Compound; Space group; Method; Result
La2Au5Al5; Pmmm; r²SCAN; "width of the hyperbolic region 0.00 eV; average interband ε₂ between 800 and 2500 nm 29"
La2MgH8; Immm; r²SCAN; "average Bader charge of La 1.82 e; average Bader charge of Mg 1.70 e; average Bader charge of H -0.67 e"
Cu3AsSeS3; Cm; r²SCAN; elastic stiffness constant C46 -0.1 GPa
C26H39Cl2DyN2O4; C2; r2SCAN+rVV10; "average Bader charge of N -1.29 e; average Bader charge of H 0.03 e; average Bader charge of Dy 2.15 e; average Bader charge of C 0.21 e; average Bader charge of O -1.13 e; average Bader charge of Cl -0.76 e"
Sr2Rh4AgSb3; P-4m2; r²SCAN; "Sr-site Vzz 1.79 ×10²¹ V/m²; electric field gradient asymmetry η at the strontium nucleus 0.04; magnitude of e²qQ/h at the Sr site 13.2 MHz; highest ν_NQR(Sr) 2.20 MHz; Ag-site Vzz 1.85 ×10²¹ V/m²; electric field gradient asymmetry η at the silver nucleus 0.00"
Fr2PtCl6; Fm-3m; r2SCAN with spin–orbit coupling; r2SCAN+SOC band gap 2.08 eV
Sc6Co5Pt; Cmmm; r²SCAN; "magnitude of the Sc spin magnetic moment with spin-orbit coupling 0.33 Bohr magnetons; magnitude of the Co spin magnetic moment with spin-orbit coupling 1.26 Bohr magnetons; net spin magnetisation including spin-orbit coupling 1.79 μB per formula unit"
Ca2C3; Fdd2; r²SCAN; E(VB) − E(VB−1) 0.00 eV
LaPt2Si; Cmcm; r²SCAN; "reflectivity (450 nm) 39 %; reflectivity (550 nm) 39 %; reflectivity (633 nm) 46 %; reflectivity (650 nm) 45 %"
Mo2AlC; R3m; r²SCAN; "modulus of elasticity in shear 125 GPa; E-modulus 311 GPa; Poisson's ratio 0.25; crystallographic density Dx 7.25 g/cc; bulk modulus of elasticity 204 GPa; universal anisotropy index A^U 0.14"
Sc3MgO; Pm; r²SCAN; "elastic stiffness constant C44 20.7 GPa; elastic stiffness constant C55 42.0 GPa; elastic stiffness constant C66 31.9 GPa; elastic stiffness constant C15 5.6 GPa; elastic stiffness constant C25 2.5 GPa; elastic stiffness constant C35 4.2 GPa"
NiCrTeO6; P-31c; r2SCAN+U; D(EF) 0.040 per eV per atom